{"compound": "clean Ru(0001)", "system": "reaction [C2H5O]* + HfCp(NMe2)3 → NMe2* + [C2H5O]Hf(C5H5)(NMe2)2 (HfCp(NMe2)3 = (cyclopentadienyl)tris(dimethylamido)hafnium) at a full inhibitor layer of ethanol (bound by EtOH → C2H5O* + ½ H2; 5.7 per nm²), 1.57 nm² supercell", "method": "optB88-vdW//r2SCAN+rVV10", "remark": "not checked against measurements", "energy change of reaction from isolated reactants to adsorbed products [eV]": -0.39, "E(separated products) − E(separated reactants) [eV]": 0.08}
{"compound": "surface reaction CO(a) → C(a) + O(a) on the Mo(110) facet", "method": "r2SCAN+rVV10//rev-vdW-DF2", "remark": "not checked against measurements", "reaction energy at infinite separation of the adsorbed species [eV]": -1.88}